First-principles data

An O atom (bonded to 1 In, 2 Ga and 1 Zn; 3.14 Å from the defect) at interstitial H (charge -1; as H on metal; nearest metals Zn at 1.7 Å, Ga at 1.7 Å, Zn at 2.6 Å, Ga at 3.2 Å and In at 3.3 Å) in amorphous In-Ga-Zn oxide (In:Ga:Zn = 1:1:2) was studied in HSE06 on r²SCAN geometries (remark: such values missed their lab check; a learned potential made the glass; usually not the lowest form at this charge; includes a lasting rearrangement of the glass), where its ¹⁷O quadrupole coupling C_Q (eQV_zz/h) equals 2.79 MHz.
Within harmonic transition-state theory on r²SCAN+rVV10//rev-vdW-DF2, the reaction Ru(Me-amd)2(CO)2* → Ru(Me-amd)2(CO)* + CO* on Ru(10-15) precovered with 5.9 Al per nm² (1.69 nm² cell, Me-amd: N,N'-dimethylacetamidinate) (remark: the same calculation in rev-vdW-DF2 missed its lab check on clean surfaces' barriers; only an estimate, as no saddle converged; may be too fast, as any rise to the separated fragments isn't counted; further bonds break past the saddle) is found to have a log10(k_1/s⁻¹), forward step, T = 200 °C of 9.1, a log10(k_1/s⁻¹), forward step, T = 300 °C of 9.9, a log10(k_1/s⁻¹), forward step, T = 400 °C of 10.5 and a log₁₀ of the surface reaction probability per collision from the gas phase at 300 °C of 0.0.
A surface Hf atom (bonded to 5 O and N, and to F of the adsorbate; 1.1 Å below the adsorbate-free surface's top heavy atom; Hf-O 2.02 to 2.31 Å, Hf-N 2.23 Å, Hf-adsorbate F 2.01 Å) beside reacted ClF3 (split into ClF (with no bond to the surface) and 2 × F (on Hf)) on monoclinic HfO₂(001) after amination, with bridge-bonded NH₂ at 3.8 nm⁻² and bridge-bonded OH at 3.8 nm⁻² (coverage 0.95 per nm²) was studied in r²SCAN on r²SCAN+rVV10 geometries (remark: the surface is metastable, as it has a lower form; other products may be lower), where its initial-state Bader charge of Hf (no core hole) equals 2.65 e and its Bader atomic charge q(Hf) in the core-hole final state, hole charge counted equals 2.81 e.
An Al vacancy next to a H interstitial defect (V_Al–Hᵢ) in B3 AlAs (in its lowest form at each charge) was studied in DFT-HSE06 (remark: it may have changed its form; not checked against measurements), where its ε(-1/-2) − E_VBM at -2% (001) biaxial strain, lowest-energy orientation equals 1.002 eV.
Within rev-vdW-DF2//r²SCAN+rVV10, the reaction Li* + F* + PEt3(g) → Li vacancy + LiF(PEt3)(g) at a top Li atom (originally bonded to 5 F) on LiF(100) (1.18 nm² cell) (remark: not checked against measurements) is found to have an energy of the overall reaction per atom removed of 3.05 eV.
Within r²SCAN+rVV10, the reaction O-Zr(C5H5)(NMe2)(OH)* + H2O → O-Zr(C5H5)(OH)2* + HNMe2 (co-reactant's ligand exchange; following O-H* + ZrCp(NMe2)3 → O-Zr(C5H5)(NMe2)2* + HNMe2 and then O-Zr(C5H5)(NMe2)2* + H2O → O-Zr(C5H5)(NMe2)(OH)* + HNMe2; the grafted Zr is bonded to one O of the surface) on (101)-oriented alpha-cristobalite SiO₂ with a silanol number of 4.9 OH/nm2 (all single silanols) (1.63 nm² cell) is found to have an energy of the slab's highest occupied state with respect to vacuum prior to reaction of -5.43 eV, a vacuum-referenced LUMO level of the slab prior to the reaction of -1.33 eV, a slab HOMO energy vs. vacuum after reaction (any gas-phase product removed) of -6.55 eV and a vacuum-referenced LUMO level of the slab after the step and desorption of any gaseous product of -1.64 eV.
The reaction O-H* + SiMe3(NMe2) → O-SiMe3* + HNMe2 (first ligand exchange) on hydroxylated wurtzite-structure ZnO(101̄0) slab with 3.0 on-top OH, 3.0 bridging OH and 3.0 H₂O per nm² (1.34 nm² cell) was studied in RPBE//r²SCAN+rVV10 (remark: r2SCAN+rVV10 missed its lab check on barriers), where its forward barrier, highest climb from a minimum to a saddle point equals 1.00 eV, its E_TS − E(separated reactants) equals 1.27 eV and its barrier of the reverse reaction, largest rise from a local minimum to a saddle point equals 0.76 eV.
Ni_4 cluster on the clean GaN(101̄0) surface (unreacted with the surface) was studied in rev-vdW-DF2 (remark: the same calculation in r2SCAN+rVV10 missed its lab check), where its ΔE(upright or heaped − flat-lying) equals 0.38 eV.
the aqueous cleavage of the Si-N bond of Si(NH2)2-NH in the ring Si(NH2)2NH(SiH2NH)3 (a cluster model of silicon nitride) by HF2⁻ (3 further explicit waters, etchant at 1 mol/L, an alternative to the lowest path found, associative path) was studied in ωB97M-V/C-PCM//B3LYP-D4 (remark: this method missed its lab check; ωB97M-V's Si-N barriers are far below those from measured etch rates), where its ΔG‡ at 25 °C (maximum rise in G from the reactants or any prior minimum) equals 71.2 kJ/mol.
Within r²SCAN with a full core hole, an O atom (neighbours Zn at 2.04 Å (which has 4 O), In at 2.11 Å (5 O), In at 2.19 Å (5 O), In at 2.33 Å (6 O)) in amorphous In-Zn oxide (In:Zn = 1:2) (defect-free, quenched sample 2, 1 eV broadening, energy scale calibrated to ZnO's measured peak) (remark: not checked against measurements; a learned potential made the glass) is found to have a cross section at the 1st of 2 maxima in the O K-edge NEXAFS spectrum of 1.01 Mb and a X-ray absorption cross-section σ at the 2nd of 2 O K-edge peaks of 0.74 Mb.
the protolytic cleavage of a ligand from AlH(CH₃)₂ by (CH₃)₂NNH₂ yielding Al(CH₃N(CH₃)NH)(CH₃)₂ and H₂ in the gas phase was studied in r²SCAN-D4//ωB97X-D3(BJ), where its H(products) − H(reactants) at 298 K equals -102.8 kJ/mol.
the reaction SiH₄* → SiH₃* + H* on Ni/Si-terminated NiSi(111) with 1.9 dmap (1-dimethylamino-2-propoxide) per nm² preadsorbed (1.54 nm² cell, dmap: 1-dimethylamino-2-propoxide) was studied in RPBE//rev-vdW-DF2 (remark: not checked against measurements; an adsorbed state may be short-lived; the layer rearranges into a lower form than its reference; the layer has a lower arrangement that the search missed), where its reaction energy for separately adsorbed reactants and products equals -0.78 eV.
MoF₆* → MoF₅* + F* on the Si-terminated tetragonal MoSi₂(112) surface with 3.2 N(CH₃)₂/nm² preadsorbed (1.24 nm² cell) was studied in rev-vdW-DF2 (remark: this method missed its lab check on clean surfaces' barriers; the saddle is mainly another motion than the bond's breaking), where its activation energy from the adsorbed reactant equals 0.49 eV.
Within transition-state theory on HSE06-D3(BJ)//r²SCAN+rVV10, the etch step (*C)3CH + CH3(g) → (*C)3C• + CH4(g) (CH3• taking H) on diamond(111), with one H on each top C atom (0.88 nm² cell) (remark: this method missed its lab check on barriers; semilocal DFT tends to lower or remove radicals' barriers) is found to have a common logarithm of the rate in s⁻¹ per empty site for crossing the barrier from the gas at 1 Torr and 25 °C of 0.0, a common logarithm of the rate in s⁻¹ per empty site for crossing the barrier from the gas at 1 Torr and 250 °C of 1.7, a common logarithm of the rate in s⁻¹ per empty site for crossing the barrier from the gas at 1 Torr and 600 °C of 2.7 and a log10 of the forward rate constant (s⁻¹) at 25 °C, starting from the adsorbed reactant of 6.7.
Within RPBE at r²SCAN's lattice, Cd substituting for Ga next to Si substituting for Ga (Cd_Ga–Si_Ga) in zincblende GaP (charge 0, Cs symmetry, local vibrational mode: the 2nd highest of 3) is found to have a harmonic wavenumber for a supercell of 64 lattice sites with single-k-point sampling of 458 cm⁻¹.
Within DFT-r2SCAN, Cd diffusing by the vacancy mechanism in Al₂Pt in Fm3̄m, cubic (on Al's site, paired with a vacancy of Al) (remark: this method missed its lab check) is found to have a diffusion activation energy at constant vacancy concentration of 0.83 eV.